First-principles data

| Crystal | Space group | Method | Enthalpy of formation [eV atom⁻¹] |
|---|---|---|---|
| Li₂O₁₂V₅ | P1 | r2SCAN+U | -2.35 |
| perovskite KZnF3 | Pm-3m | DFT-r2SCAN | -2.84 |
| sodium ferrate(V) | P2/c | r2SCAN+U | -1.54 |
| Mg₂P₂Sr | I4/mmm | LAK | -0.96 |